Computed values

tungsten cobalt boride (W2CoB2) [Immm], (112) slab
functional: r²SCAN
remark: on (112), next to B, Co and W
r2SCAN E_act for N2_ads dissociation: 1.00 eV
r²SCAN barrier height Eb for dissociative chemisorption of gaseous N2: 0.19 eV
final-state energy for N2 dissociation onto adjacent sites (r2SCAN): -2.36 eV
energy of the N2 dissociation transition state with the r2SCAN functional: 0.195 eV

Zn8Fe4SbO4(PO4)7 [P1]
functional: r²SCANh
calculated electronic band gap Eg with SOC included: 1.90 eV
mass density: 4.15 g/cm³
signed distance to the hull of all other phases (positive above): 67 meV atom⁻¹

LaNiGa [P21/c], (20-1) surface, no spin
functional: r²SCAN
surface energy γ: 1.09 J m-2

Sr4CoNbO8 [Cmmm]
functional: r²SCAN
volume: 13.4 Å3/atom

cadmium beryllium selenide (Cd3BeSe4) [P-43m], Cu on the Cd site
functional: the study of a defect (r²SCAN+rVV10, against HSE06's band edges, with one trapped carrier's self-interaction removed)
ΔEf of the defect at midgap under optimal growth conditions for its formation: 0.09 eV

Al5O3N3(132) slab [Pmm2]
functional: r²SCAN
surface energy γ: 2.24 J m-2

Ag3SbS4 [Pmn21], interstitial Zn
functional: r²SCAN, against HSE06's band edges
donor ionization energy: 0.49 eV
ionisation energy of the defect's deepest level with respect to the closer band edge: 0.55 eV

silver lead telluride (AgPb15Te24) [P1]
functional: r²SCAN+rVV10
K0: 33 GPa

HfGe2O6 [C2/c]
functional: r²SCAN
K0: 90 GPa

Ag4VO4 [I-4]
functional: r²SCAN
net spin moment: 0.00 μB/atom

strontium zinc tungsten oxide (Sr2ZnWO6) [I4/m]
functional: HSE
net spin moment: 0.00 μB/atom

GdNi2Al [Pmma]
functional: r²SCAN
remark: the magnetic order is undecided
largest local moment: 7.04 μB
saturation magnetization: 0.00 T
magnitude of the spin polarisation P at the Fermi energy: 0.00 %
energy by which FM order is favored over the best competing order: -3 meV per magnetic atom